Simulation summary

Li4Mg3Bi (space group Im-3m)
functional: PBEsol
remark: doubtful: the cell and its end members may not have kept one structure
energy of mixing ΔE_mix (reference states: LiBi and LiMg, both in space group P4/mmm): -62.57 meV atom⁻¹